First-principles data

Calculations on Si dangling bond back-bonded to two N and one O near the Si4O5N2/Si(001) interface (1.9 Å into the amorphous Si4O5N2 from interface 1, total charge 0, reaction: Si-H + H2S → Si-SH + H2) with HISS (remark: one path at one site in one model; an end point may not be fully relaxed; the products have a lower arrangement; not checked against measurements) yield a final-state energy relative to the isolated neutral passivated site and gas-phase H2S of 0.39 eV.